Y4NiAg (F-43m) by r²SCAN (remark: metallic, and in good metals electrons carry most of the heat) => Pugh ratio (K/G) 2.40, speed of sound (longitudinal) 3.99 km/s, sound velocity vT (shear mode) 2.07 km/s, average elastic wave velocity vm 2.31 km/s, T_Debye 236 K, κ_min 0.53 W m⁻¹ K⁻¹
Mg5ZrPd6 (Immm) by r²SCAN (remark: metallic, and in good metals electrons carry most of the heat) => Pugh ratio (K/G) 3.32, speed of sound (longitudinal) 4.57 km/s, sound velocity vT (shear mode) 2.12 km/s, average elastic wave velocity vm 2.39 km/s, T_Debye 280 K, κ_min 0.76 W m⁻¹ K⁻¹
Ga6Al (P4/mmm) by r²SCAN (remark: metallic, and in good metals electrons carry most of the heat) => Pugh ratio (K/G) 10.3, speed of sound (longitudinal) 3.42 km/s, sound velocity vT (shear mode) 1.00 km/s, average elastic wave velocity vm 1.14 km/s, T_Debye 130 K, κ_min 0.44 W m⁻¹ K⁻¹
Mn2ScO4 (Imma) by r2SCAN+U => Pugh ratio (K/G) 3.19, speed of sound (longitudinal) 6.88 km/s, sound velocity vT (shear mode) 3.23 km/s, average elastic wave velocity vm 3.64 km/s, T_Debye 476 K, κ_min 1.4 W m⁻¹ K⁻¹
Y2Mo2C3 (C2/m) by r²SCAN (remark: metallic, and in good metals electrons carry most of the heat) => Pugh ratio (K/G) 1.55, speed of sound (longitudinal) 6.87 km/s, sound velocity vT (shear mode) 4.05 km/s, average elastic wave velocity vm 4.48 km/s, T_Debye 543 K, κ_min 1.4 W m⁻¹ K⁻¹
Ca3Mn2Cu2P4 (P-3m1) by r²SCAN => Pugh ratio (K/G) 1.40, speed of sound (longitudinal) 6.11 km/s, sound velocity vT (shear mode) 3.69 km/s, average elastic wave velocity vm 4.08 km/s, T_Debye 457 K, κ_min 1.1 W m⁻¹ K⁻¹
HoIr2Si2 (I4/mmm) by r²SCAN (remark: metallic, and in good metals electrons carry most of the heat) => Pugh ratio (K/G) 1.68, speed of sound (longitudinal) 5.29 km/s, sound velocity vT (shear mode) 3.05 km/s, average elastic wave velocity vm 3.39 km/s, T_Debye 398 K, κ_min 0.99 W m⁻¹ K⁻¹
RhTi3S6 (R-3) by r²SCAN (remark: metallic, and in good metals electrons carry most of the heat) => Pugh ratio (K/G) 1.47, speed of sound (longitudinal) 6.28 km/s, sound velocity vT (shear mode) 3.75 km/s, average elastic wave velocity vm 4.15 km/s, T_Debye 478 K, κ_min 1.1 W m⁻¹ K⁻¹
Pt6Cu5As (Immm) by r²SCAN (remark: metallic, and in good metals electrons carry most of the heat) => Pugh ratio (K/G) 3.44, speed of sound (longitudinal) 4.28 km/s, sound velocity vT (shear mode) 1.96 km/s, average elastic wave velocity vm 2.21 km/s, T_Debye 274 K, κ_min 0.79 W m⁻¹ K⁻¹
Ni4Si (I4/m) by r²SCAN (remark: metallic, and in good metals electrons carry most of the heat) => Pugh ratio (K/G) 3.40, speed of sound (longitudinal) 6.29 km/s, sound velocity vT (shear mode) 2.89 km/s, average elastic wave velocity vm 3.26 km/s, T_Debye 444 K, κ_min 1.4 W m⁻¹ K⁻¹
V6AuSb (Pm-3) by r²SCAN (remark: metallic, and in good metals electrons carry most of the heat) => Pugh ratio (K/G) 1.68, speed of sound (longitudinal) 5.29 km/s, sound velocity vT (shear mode) 3.05 km/s, average elastic wave velocity vm 3.38 km/s, T_Debye 407 K, κ_min 1.0 W m⁻¹ K⁻¹
RbClO2 (Cmcm) by r²SCAN => Pugh ratio (K/G) 2.39, speed of sound (longitudinal) 3.17 km/s, sound velocity vT (shear mode) 1.64 km/s, average elastic wave velocity vm 1.84 km/s, T_Debye 201 K, κ_min 0.49 W m⁻¹ K⁻¹